Be13C5N2 in #164 by r²SCAN => theoretical Eg 1.35 eV
K4HgCdAsP in #160 by HSE => theoretical Eg 1.71 eV
Mn3FeSi6 in #27 by r²SCAN => theoretical Eg 0.00 eV
SiO2 in I-43m by HSE => theoretical Eg 7.56 eV; vs experimental value: SiO2 (amorphous, fused silica): band gap 9.0 eV (298 K)
Ca2ZrS4 in Pbam by HSE => theoretical Eg 2.12 eV
VMoO5F in P1 by HSE => theoretical Eg 2.47 eV
Na2HgSn in #194 by HSE06 with spin-orbit coupling => theoretical Eg 0.00 eV
Y3ScO6 in #6 by HSE => theoretical Eg 5.39 eV
Na2Se2O7 in C2/c by GW (G₀W₀@r²SCAN) => theoretical Eg 7.18 eV
ZnTaN2 in #186 by r²SCAN => theoretical Eg 0.00 eV
Ni7Mn8O24 in #143 by HSE => theoretical Eg 2.38 eV
NiAl2ZrN4 in #6 by r²SCAN => theoretical Eg 0.00 eV
PtGa2SiS6 in #14 by HSE06+D3 => theoretical Eg 2.27 eV
Cs4LiInSn3 in #1 by QSGW => theoretical Eg 1.22 eV
Zn6Mn2As2Te5 in #119 by HSE => theoretical Eg 1.38 eV
Au2Ga2SiO4 in P-4 by r²SCAN => theoretical Eg 0.21 eV
SrHfSnS5 in #15 by r²SCAN => theoretical Eg 1.14 eV
MgTi7O12 in #15 by r²SCAN => theoretical Eg 0.00 eV
Th3Ga2P2 in #166 by r²SCAN => theoretical Eg 0.00 eV
V6SbP in #53 by r²SCAN => theoretical Eg 0.00 eV
Mg2SiO4 in Pmma by HSE => theoretical Eg 6.55 eV; vs experimental value: Mg2SiO4 (forsterite, Pnma): band gap 7.8 eV
Cu2SeO6 in #2 by r²SCAN+U => theoretical Eg 0.59 eV
Zr2Fe2Sn in #127 by GGA-PBEsol => theoretical Eg 0.00 eV
B2SF4 in #5 by HSE => theoretical Eg 6.62 eV